With CHGNet 0.3.0 (machine-learned potential), we obtain for Hf4CaO8 in R-3m (remark: doubtful: it relaxed to a cell whose proportions differ from the given one's by over 8%; without LO-TO splitting) a highest zone-center phonon of 425 cm⁻¹.
With PET-OMat-S (machine-learned potential), we obtain for an ultrathin sheet of GeSb2Se4 (remark: without LO-TO splitting) a highest zone-center phonon of 208 cm⁻¹.
With GGA-PBEsol, we obtain for YLuSi2O7 in C2 (at 3 GPa) (remark: without LO-TO splitting) a highest zone-center phonon of 1085 cm⁻¹.
With SevenNet-l3i5 (machine-learned potential), we obtain for AlInRb6O6 in Cm (remark: without LO-TO splitting) a highest zone-center phonon of 654 cm⁻¹.
With GGA-PBE, we obtain for CuPt-ordered GaAlAs2 in R3m (at 0.5 GPa) (remark: without LO-TO splitting) a highest zone-center phonon of 352 cm⁻¹.
With r²SCAN, we obtain for ScGaAl2N4 in Pm (+4.5% biaxial strain in the (010) plane) (remark: without LO-TO splitting) a highest zone-center phonon of 691 cm⁻¹.
With PET-OMAD-S (machine-learned potential), we obtain for TeMoO6 in P4/mmm (remark: without LO-TO splitting) a highest zone-center phonon of 832 cm⁻¹.
Calculations on thorium monosilicide in P6_3/mmc (uniaxially strained by +1.5% along [0001]) with GGA-PBEsol (remark: without LO-TO splitting) yield a highest zone-center phonon of 264 cm⁻¹.
Calculations on AgCo in Pm-3m with GGA-PBEsol (remark: without LO-TO splitting) yield a highest zone-center phonon of 227 cm⁻¹.
With rigid-ion Morse (force field), we obtain for rutile tin dioxide (+2.25% [100]/[001] shear strain) (remark: without LO-TO splitting) a highest zone-center phonon of 858 cm⁻¹. As measured, unstrained SnO2 (rutile, P42/mnm) has a highest zone-centre phonon of 776 cm⁻¹ (B2g Raman).
With GGA-PBE, we obtain for Pb2SnS3 in Immm (remark: without LO-TO splitting) a highest zone-center phonon of 198 cm⁻¹.
Calculations on Ga3AlSc2N6 in Pm with MACE-MPA-0 (machine-learned potential) (remark: without LO-TO splitting) yield a highest zone-center phonon of 639 cm⁻¹.
Calculations on PbHgSSe in R3m with PET-MAD-S 1.6 (machine-learned potential) (remark: without LO-TO splitting) yield a highest zone-center phonon of 193 cm⁻¹.
Calculations on B1 cesium hydride with GGA-PBEsol (remark: without LO-TO splitting) yield a highest zone-center phonon of 402 cm⁻¹.
With SevenNet-l3i5 (machine-learned potential), we obtain for SnPbBi2O6 in Pmm2 (remark: without LO-TO splitting) a highest zone-center phonon of 594 cm⁻¹.
With PET-OMat-S (machine-learned potential), we obtain for Ni2Pt2SiGe3 in Pm (remark: without LO-TO splitting) a highest zone-center phonon of 366 cm⁻¹.